Computed values

r2SCAN+U gives monoclinic Sr₂Mn₂SnO₈ (space group C2/m) a shear modulus μ of 50.5 GPa, a modulus of elasticity of 134 GPa, a Poisson ratio (ν) of 0.32, a ρ of 5.08 g/cm3, a K of 124 GPa and a universal elastic anisotropy (A_U) of 1.6.

r2SCAN+rVV10 gives rhombohedral PdO₂ (space group R-3m) a shear modulus μ of 48.0 GPa, a modulus of elasticity of 121 GPa, a Poisson ratio (ν) of 0.26, a ρ of 6.72 g/cm3, a K of 55.1 GPa and a universal elastic anisotropy (A_U) of 6.8. In the lab, PdO2 (rutile, P42/mnm) shows a density of 7.44 g/cm³ (powder, pycnometric).

r2SCAN gives tetragonal TaNbWMn (space group P4mm) a shear modulus μ of 87.4 GPa, a modulus of elasticity of 234 GPa, a Poisson ratio (ν) of 0.34, a ρ of 13.6 g/cm3, a K of 243 GPa and a universal elastic anisotropy (A_U) of 0.33.

r2SCAN predicts that tetragonal Ag₆AuGa (space group P4/mmm) has a shear modulus μ of 26.3 GPa, a modulus of elasticity of 72.8 GPa, a Poisson ratio (ν) of 0.39, a ρ of 11.1 g/cm3, a K of 107 GPa and a universal elastic anisotropy (A_U) of 1.5.

r2SCAN predicts that Ca3PtN (space group Pnma) has a shear modulus μ of 31.3 GPa, a modulus of elasticity of 80.8 GPa, a Poisson ratio (ν) of 0.29, a ρ of 5.15 g/cm3, a K of 64.6 GPa and a universal elastic anisotropy (A_U) of 0.13.

r2SCAN gives Ca2Cu4AlGe3 (space group P-4m2) a shear modulus μ of 45.1 GPa, a modulus of elasticity of 115 GPa, a Poisson ratio (ν) of 0.28, a ρ of 5.62 g/cm3, a K of 86.8 GPa and a universal elastic anisotropy (A_U) of 0.35.

r2SCAN gives double perovskite LiLa₂SbO₆ a shear modulus μ of 57.6 GPa, a modulus of elasticity of 144 GPa, a Poisson ratio (ν) of 0.25, a ρ of 6.48 g/cm3, a K of 95.4 GPa and a universal elastic anisotropy (A_U) of 0.41.

r2SCAN gives tetragonal VFeNiGa (space group I-4m2) a shear modulus μ of 81.6 GPa, a modulus of elasticity of 214 GPa, a Poisson ratio (ν) of 0.31, a ρ of 8.13 g/cm3, a K of 186 GPa and a universal elastic anisotropy (A_U) of 2.0.

r2SCAN+rVV10 predicts that tetragonal CsPbBr₃ (space group P4/mbm) has a shear modulus μ of 8.1 GPa, a modulus of elasticity of 21.7 GPa, a Poisson ratio (ν) of 0.34, a ρ of 4.87 g/cm3, a K of 21.8 GPa and a universal elastic anisotropy (A_U) of 1.7. In experiments on CsPbBr3 (Pnma), the Young's modulus is 15.8 GPa and the bulk modulus is 15.5 GPa. In experiments on CsPbBr3 (orthorhombic, Pnma), the density is 4.87 g/cm³ (300 K).

r2SCAN gives tetragonal Ta₂MoPd (space group P4/mmm) a shear modulus μ of 74.9 GPa, a modulus of elasticity of 202 GPa, a Poisson ratio (ν) of 0.35, a ρ of 14.1 g/cm3, a K of 225 GPa and a universal elastic anisotropy (A_U) of 0.05.

r2SCAN predicts that tetragonal NbVCu₂Si₄ (space group P4mm) has a shear modulus μ of 115 GPa, a modulus of elasticity of 281 GPa, a Poisson ratio (ν) of 0.23, a ρ of 6.01 g/cm3, a K of 170 GPa and a universal elastic anisotropy (A_U) of 0.21.

r2SCAN+U predicts that tetragonal Ba₂HfMoO₆ (space group I4/mmm) has a shear modulus μ of 93.6 GPa, a modulus of elasticity of 238 GPa, a Poisson ratio (ν) of 0.27, a ρ of 7.59 g/cm3, a K of 172 GPa and a universal elastic anisotropy (A_U) of 0.46.